With DFT-r2SCAN, we obtain for ordered PbS0.25Te0.125Se0.625 [No. 139] a mean electron mass of 0.16 electron masses. Calculations on ordered Ba0.5Sr0.5GeN2 [No. 82] with LMBJ yield a mean electron mass of 0.39 electron masses. Calculations on Cu1 S1 Sc1 Se1 [No. 12] with vdW-DF3-opt1 yield a mean electron mass of 1.04 electron masses. Calculations on Ag1 Bi1 O1 Se1 [No. 129] with HSEsol+SOC yield a mean electron mass of 0.18 electron masses.